First-principles data

Q: What does PET-OMat-S (machine-learned potential) give for GaAl4P2As3 in R3m?
A: The Voigt–Reuss–Hill shear modulus is 42.36 GPa, the Young's modulus (Voigt–Reuss–Hill average) is 106.0 GPa, the second-order elastic constant C$_{11}$ is 135.0 GPa, the second-order elastic constant C$_{12}$ is 43.62 GPa, the second-order elastic constant C$_{13}$ is 34.59 GPa and the second-order elastic constant C$_{33}$ is 145.6 GPa.

Task: estimate the SevenNet-0 (machine-learned potential) result for monoclinic PbGeSTe in Cm (remark: doubtful: it relaxed to a cell whose proportions differ from the given one's by over 8%).
Answer: Voigt–Reuss–Hill shear modulus 11.41 GPa, Young's modulus (Voigt–Reuss–Hill average) 30.16 GPa, ν (Hill average) 0.322, polycrystalline longitudinal elastic wave velocity v$_l$ 2.666 km s⁻¹, v$_t$ (polycrystal) 1.367 km s⁻¹ and Θ$_D$ (elastic) 146.9 K

Q: What does PET-OMAD-S (machine-learned potential) give for monoclinic Zn$_4$S$_2$SeTe in Cm?
A: The Voigt–Reuss–Hill shear modulus is 29.26 GPa, the Young's modulus (Voigt–Reuss–Hill average) is 76.06 GPa, the ν (Hill average) is 0.300, the polycrystalline longitudinal elastic wave velocity v$_l$ is 4.522 km s⁻¹, the v$_t$ (polycrystal) is 2.418 km s⁻¹ and the Θ$_D$ (elastic) is 286.6 K.

Q: What does SevenNet-l3i5 (machine-learned potential) give for rhombohedral BiInRb$_2$Cl$_6$ in R3?
A: The Voigt–Reuss–Hill shear modulus is 2.07 GPa, the Young's modulus (Voigt–Reuss–Hill average) is 5.94 GPa, the second-order elastic constant C$_{11}$ is 19.87 GPa, the second-order elastic constant C$_{12}$ is 17.75 GPa, the second-order elastic constant C$_{13}$ is 12.53 GPa and the second-order elastic constant C$_{33}$ is 14.53 GPa.

Task: estimate the SevenNet-l3i5 (machine-learned potential) result for Ti4Cr in I4/m.
Answer: Voigt–Reuss–Hill shear modulus 7.25 GPa, Young's modulus (Voigt–Reuss–Hill average) 21.27 GPa, second-order elastic constant C$_{11}$ 131.2 GPa, second-order elastic constant C$_{12}$ 101.3 GPa, second-order elastic constant C$_{13}$ 90.84 GPa and second-order elastic constant C$_{33}$ 147.3 GPa

Task: estimate the LDA result for tetragonal ZnNaKTe$_2$ in I$\bar{4}$m2.
Answer: Voigt–Reuss–Hill shear modulus 8.99 GPa, Young's modulus (Voigt–Reuss–Hill average) 24.07 GPa, second-order elastic constant C$_{11}$ 48.57 GPa, second-order elastic constant C$_{12}$ 14.94 GPa and second-order elastic constant C$_{13}$ 13.25 GPa

Q: What does PET-MAD-S 1.6 (machine-learned potential) give for trigonal CdLiCsF$_6$ in P312?
A: The Voigt–Reuss–Hill shear modulus is 10.32 GPa, the Young's modulus (Voigt–Reuss–Hill average) is 27.09 GPa, the second-order elastic constant C$_{11}$ is 39.26 GPa, the second-order elastic constant C$_{12}$ is 19.64 GPa, the second-order elastic constant C$_{13}$ is 15.30 GPa and the second-order elastic constant C$_{33}$ is 38.16 GPa.

Task: estimate the PET-OMat-S (machine-learned potential) result for tetragonal Rh$_2$CuYC in P4/mmm.
Answer: Voigt–Reuss–Hill shear modulus 29.17 GPa, Young's modulus (Voigt–Reuss–Hill average) 82.66 GPa, second-order elastic constant C$_{11}$ 258.6 GPa, second-order elastic constant C$_{12}$ 151.5 GPa, second-order elastic constant C$_{13}$ 124.5 GPa and second-order elastic constant C$_{33}$ 198.5 GPa

Q: What does PET-OMAD-S (machine-learned potential) give for double perovskite barium magnesium tungstate in Fm$\bar{3}$m?
A: The Voigt–Reuss–Hill shear modulus is 78.88 GPa, the Young's modulus (Voigt–Reuss–Hill average) is 196.6 GPa, the second-order elastic constant C$_{11}$ is 215.8 GPa, the second-order elastic constant C$_{12}$ is 85.94 GPa, the second-order elastic constant C$_{44}$ is 89.86 GPa and the ν (Hill average) is 0.246.

Task: estimate the Stillinger-Weber (force field) result for ordered Cd$_{0.75}$Hg$_{0.25}$S$_{0.25}$Se$_{0.25}$Te$_{0.5}$ in Amm2.
Answer: Voigt–Reuss–Hill shear modulus 22.23 GPa, Young's modulus (Voigt–Reuss–Hill average) 57.84 GPa, maximum zone-centre vibrational frequency of the computational cell 332.6 cm-1, mixing energy relative to Hg$_4$SSeTe$_2$ and Cd$_4$SSeTe$_2$ in the Amm2 structure -3.103 meV per atom, ν (Hill average) 0.301 and polycrystalline longitudinal elastic wave velocity v$_l$ 3.525 km s⁻¹

Task: estimate the Stillinger-Weber (force field) result for monoclinic ZnHg$_3$S$_3$Te in Pm.
Answer: Voigt–Reuss–Hill shear modulus 24.10 GPa, Young's modulus (Voigt–Reuss–Hill average) 64.50 GPa, ν (Hill average) 0.338, polycrystalline longitudinal elastic wave velocity v$_l$ 3.709 km s⁻¹, v$_t$ (polycrystal) 1.834 km s⁻¹ and Θ$_D$ (elastic) 207.4 K

Task: estimate the Stillinger-Weber (force field) result for trigonal Cd$_8$S$_3$SeTe$_4$ in P3m1.
Answer: Voigt–Reuss–Hill shear modulus 25.71 GPa, Young's modulus (Voigt–Reuss–Hill average) 65.54 GPa, second-order elastic constant C$_{11}$ 81.24 GPa, second-order elastic constant C$_{12}$ 31.66 GPa, second-order elastic constant C$_{13}$ 29.60 GPa and second-order elastic constant C$_{33}$ 92.37 GPa

Task: estimate the MACE-MPA-0 (machine-learned potential) result for BaSrHf3Se8 in Cm.
Answer: Voigt–Reuss–Hill shear modulus 13.45 GPa, Young's modulus (Voigt–Reuss–Hill average) 36.27 GPa, ν (Hill average) 0.348, polycrystalline longitudinal elastic wave velocity v$_l$ 3.148 km s⁻¹, v$_t$ (polycrystal) 1.518 km s⁻¹ and Θ$_D$ (elastic) 162.7 K

Task: estimate the MACE-MPA-0 (machine-learned potential) result for hexagonal Al$_3$RhSc$_3$Si$_2$ in P$\bar{6}$2m.
Answer: Voigt–Reuss–Hill shear modulus 69.98 GPa, Young's modulus (Voigt–Reuss–Hill average) 171.2 GPa, second-order elastic constant C$_{11}$ 179.9 GPa, second-order elastic constant C$_{12}$ 52.72 GPa, second-order elastic constant C$_{13}$ 70.58 GPa and second-order elastic constant C$_{33}$ 182.1 GPa

Task: estimate the PBEsol result for tetragonal HfBa$_2$S$_2$Te$_2$ in I4/mmm.
Answer: Voigt–Reuss–Hill shear modulus 25.73 GPa, Young's modulus (Voigt–Reuss–Hill average) 66.09 GPa, second-order elastic constant C$_{11}$ 119.3 GPa, second-order elastic constant C$_{12}$ 38.66 GPa, second-order elastic constant C$_{13}$ 17.81 GPa and second-order elastic constant C$_{33}$ 84.44 GPa

Task: estimate the PET-OMat-S (machine-learned potential) result for tetragonal AlCuSiSe$_4$ in I$\bar{4}$.
Answer: Voigt–Reuss–Hill shear modulus 27.33 GPa, Young's modulus (Voigt–Reuss–Hill average) 67.11 GPa, second-order elastic constant C$_{11}$ 63.65 GPa, second-order elastic constant C$_{12}$ 27.98 GPa, second-order elastic constant C$_{13}$ 29.96 GPa and second-order elastic constant C$_{33}$ 67.06 GPa

Q: What does PET-OMat-S (machine-learned potential) give for orthorhombic Al$_2$In$_2$NSb$_3$ in Pmm2?
A: The Voigt–Reuss–Hill shear modulus is 17.54 GPa, the Young's modulus (Voigt–Reuss–Hill average) is 47.47 GPa, the ν (Hill average) is 0.353, the empirically estimated Vickers hardness is 2.649 GPa, the polycrystalline longitudinal elastic wave velocity v$_l$ is 3.866 km s⁻¹ and the v$_t$ (polycrystal) is 1.842 km s⁻¹.

Task: estimate the PET-OMat-S (machine-learned potential) result for tetragonal Zn$_3$AuZr$_4$ in P4/mmm.
Answer: Voigt–Reuss–Hill shear modulus 28.53 GPa, Young's modulus (Voigt–Reuss–Hill average) 78.63 GPa, second-order elastic constant C$_{11}$ 121.5 GPa, second-order elastic constant C$_{12}$ 92.42 GPa, second-order elastic constant C$_{13}$ 105.9 GPa and second-order elastic constant C$_{33}$ 120.7 GPa

Q: What does PBEsol give for tetragonal TlK$_4$F$_5$ in I4?
A: The Voigt–Reuss–Hill shear modulus is 16.87 GPa, the Young's modulus (Voigt–Reuss–Hill average) is 43.46 GPa, the second-order elastic constant C$_{11}$ is 63.73 GPa, the second-order elastic constant C$_{12}$ is 21.95 GPa and the second-order elastic constant C$_{13}$ is 17.12 GPa.

Task: estimate the PBEsol result for trigonal GaIn$_2$AgF$_6$ in P$\bar{3}$m1.
Answer: Voigt–Reuss–Hill shear modulus 5.07 GPa, Young's modulus (Voigt–Reuss–Hill average) 12.32 GPa, second-order elastic constant C$_{11}$ 11.42 GPa, second-order elastic constant C$_{12}$ 1.95 GPa and second-order elastic constant C$_{13}$ -1.74 GPa

Task: estimate the PET-MAD-S 1.6+D3(BJ) (machine-learned potential) result for AlGa3Se4F4 in P3m1.
Answer: Voigt–Reuss–Hill shear modulus 19.02 GPa, Young's modulus (Voigt–Reuss–Hill average) 47.64 GPa, second-order elastic constant C$_{11}$ 86.48 GPa, second-order elastic constant C$_{12}$ 29.55 GPa, second-order elastic constant C$_{13}$ 13.95 GPa and second-order elastic constant C$_{33}$ 35.25 GPa

Task: estimate the SOGGA result for tetragonal InSc$_2$YN$_4$ in P4/mmm.
Answer: Voigt–Reuss–Hill shear modulus 131.6 GPa, Young's modulus (Voigt–Reuss–Hill average) 321.1 GPa, second-order elastic constant C$_{11}$ 362.1 GPa, second-order elastic constant C$_{12}$ 105.1 GPa and second-order elastic constant C$_{13}$ 107.1 GPa

Task: estimate the PET-MAD-S 1.6 (machine-learned potential) result for monoclinic Al$_2$ScCu$_3$O$_6$ in C2/m.
Answer: Voigt–Reuss–Hill shear modulus 74.69 GPa, Young's modulus (Voigt–Reuss–Hill average) 195.1 GPa, maximum zone-centre vibrational frequency of the computational cell 738.5 cm-1, mixing energy relative to CuAlO$_2$ and CuScO$_2$ in the R$\bar{3}$m structure 38.05 meV per atom, ν (Hill average) 0.306 and polycrystalline longitudinal elastic wave velocity v$_l$ 7.355 km s⁻¹

Task: estimate the r²SCAN result for Hf2TiSiO8 in I-4m2.
Answer: Voigt–Reuss–Hill shear modulus 83.58 GPa, Young's modulus (Voigt–Reuss–Hill average) 223.5 GPa, maximum zone-centre vibrational frequency of the computational cell 974.7 cm-1, mixing energy relative to HfSiO$_4$ and HfTiO$_4$ in the I41/amd structure 11.80 meV per atom, ν (Hill average) 0.337 and polycrystalline longitudinal elastic wave velocity v$_l$ 7.059 km s⁻¹

Task: estimate the PET-MAD-S 1.6+D3(BJ) (machine-learned potential) result for hexagonal SnNaAs in P6$_3$mc.
Answer: Voigt–Reuss–Hill shear modulus 21.73 GPa, Young's modulus (Voigt–Reuss–Hill average) 53.37 GPa, second-order elastic constant C$_{11}$ 75.61 GPa, second-order elastic constant C$_{12}$ 18.50 GPa, second-order elastic constant C$_{13}$ 20.88 GPa and second-order elastic constant C$_{33}$ 37.47 GPa

Task: estimate the PET-MAD-S 1.6+D3(BJ) (machine-learned potential) result for monoclinic CdZn$_2$MgTe$_2$Se$_2$ in Pm.
Answer: Voigt–Reuss–Hill shear modulus 19.17 GPa, Young's modulus (Voigt–Reuss–Hill average) 50.83 GPa, maximum zone-centre vibrational frequency of the computational cell 279.9 cm-1, ν (Hill average) 0.326, polycrystalline longitudinal elastic wave velocity v$_l$ 3.804 km s⁻¹ and v$_t$ (polycrystal) 1.935 km s⁻¹

Task: estimate the vdW-DF result for tetragonal ZnCa$_3$O$_4$ in I4/mmm.
Answer: Voigt–Reuss–Hill shear modulus 70.28 GPa, Young's modulus (Voigt–Reuss–Hill average) 172.9 GPa, second-order elastic constant C$_{11}$ 187.4 GPa, second-order elastic constant C$_{12}$ 53.38 GPa and second-order elastic constant C$_{13}$ 68.02 GPa

Task: estimate the GFN1-xTB (tight binding) result for rhombohedral CdBe$_3$SeTe$_3$ in R3m.
Answer: Voigt–Reuss–Hill shear modulus 36.40 GPa, Young's modulus (Voigt–Reuss–Hill average) 93.01 GPa, second-order elastic constant C$_{11}$ 123.9 GPa, second-order elastic constant C$_{12}$ 38.14 GPa, second-order elastic constant C$_{13}$ 38.15 GPa and second-order elastic constant C$_{33}$ 153.5 GPa

Task: estimate the SevenNet-l3i5 (machine-learned potential) result for In7NAs6 in R3m.
Answer: Voigt–Reuss–Hill shear modulus 17.69 GPa, Young's modulus (Voigt–Reuss–Hill average) 47.66 GPa, second-order elastic constant C$_{11}$ 72.02 GPa, second-order elastic constant C$_{12}$ 45.63 GPa, second-order elastic constant C$_{13}$ 33.55 GPa and second-order elastic constant C$_{33}$ 98.80 GPa

Q: What does EAM (force field) give for trigonal CuPd$_2$Pt$_3$ in P$\bar{3}$m1?
A: The Voigt–Reuss–Hill shear modulus is 61.94 GPa, the Young's modulus (Voigt–Reuss–Hill average) is 171.2 GPa, the second-order elastic constant C$_{11}$ is 362.7 GPa, the second-order elastic constant C$_{12}$ is 212.5 GPa, the second-order elastic constant C$_{13}$ is 181.2 GPa and the second-order elastic constant C$_{33}$ is 310.8 GPa.

Task: estimate the PBEsol result for cubic Al$_2$MgCa in Fm$\bar{3}$m.
Answer: Voigt–Reuss–Hill shear modulus 20.50 GPa, Young's modulus (Voigt–Reuss–Hill average) 53.30 GPa, second-order elastic constant C$_{11}$ 56.69 GPa, second-order elastic constant C$_{12}$ 38.36 GPa, second-order elastic constant C$_{44}$ 34.82 GPa and ν (Hill average) 0.300

Q: What does PBEsol give for tetragonal Cu$_6$PdRh in P4/mmm?
A: The Voigt–Reuss–Hill shear modulus is 51.29 GPa, the Young's modulus (Voigt–Reuss–Hill average) is 140.9 GPa, the second-order elastic constant C$_{11}$ is 214.1 GPa, the second-order elastic constant C$_{12}$ is 177.5 GPa, the second-order elastic constant C$_{13}$ is 166.6 GPa and the second-order elastic constant C$_{33}$ is 221.3 GPa.